DFT results

We ran r2SCAN on HSE06 geometries on the Zn-Ti pair (Zn<sub>In</sub>–Ti<sub>In</sub>) in bixbyite In<sub>2</sub>O<sub>3</sub> (Ia-3) (charge +1, spin 1/2, on the In site with 6 O at a mean 2.19 Å and the In site with 6 O at a mean 2.19 Å, about C1 symmetry, nucleus: O with 4 In at 2.15 to 2.29 Å, 2.66 Å from the atom with the most spin) (remark: a lower, rearranged state exists) and found that its e²qQ/h for ¹⁷O is -1.37 MHz and its site spin magnetisation (Voronoi-cell integration) is 0.122 electrons.
When an O vacancy with added 2 H near the interface of SiO2 on Si0.75Ge0.25(001) strained to Si (d<sub>int</sub> = 0.3 Å (in Si<sub>0.75</sub>Ge<sub>0.25</sub>, from interface #1)) is calculated with HSE06 (remark: one site in one model; not checked against measurements), the −ΔE for the capture of 2 free H atoms, with q = 0 before and after capture is 4.95 eV, the E<sub>b</sub> relative to 2 isolated H atoms (E<sub>b</sub> > 0 if bound), E<sub>F</sub> at the valence band maximum of Si<sub>0.75</sub>Ge<sub>0.25</sub> is 4.95 eV, the binding energy relative to 2 free H atoms (positive if bound), Fermi level at mid-gap of Si<sub>0.75</sub>Ge<sub>0.25</sub> is 4.95 eV and the energy released on binding 2 free H atoms, E<sub>F</sub> = E<sub>CBM</sub> of Si<sub>0.75</sub>Ge<sub>0.25</sub> is 4.95 eV.
We ran TASK on near-interface W_Zn plus H in an a-Al<sub>2</sub>O<sub>3</sub>/a-InGaZn<sub>4</sub>O<sub>7</sub> stack (depth in a-Al<sub>2</sub>O<sub>3</sub> = 0.0 Å, relative to interface 1) (remark: one site in one model; shallow levels aren't counted; the passivant doesn't stay bonded at the defect; includes a wider rearrangement of the stack; its depth differs with its charge) and found that its equilibrium charge state for E<sub>F</sub> = E<sub>VBM</sub> of a-InGaZn<sub>4</sub>O<sub>7</sub> is 5 e and its stable charge state at the CBM of amorphous InGaZn<sub>4</sub>O<sub>7</sub> is 2 e.
We ran transition-state theory on RPBE with PBEsol's prefactor on Sb/Ru(0001) (single adatom, B step, triangular microfacet) (remark: the same calculation in r2SCAN+rVV10 missed its lab check on barriers; the prefactor is assumed, and may be tenfold off) and found that its Γ<sub>ex</sub> per path for step descent at 25 °C is 0.00038 s⁻¹, its Γ<sub>ex</sub> per path for step descent at 100 °C is 0.54 s⁻¹, its Γ<sub>ex</sub> per path for step descent at 250 °C is 2100 s⁻¹ and its Γ<sub>ex</sub> per path for step descent at 400 °C is 210000 s⁻¹.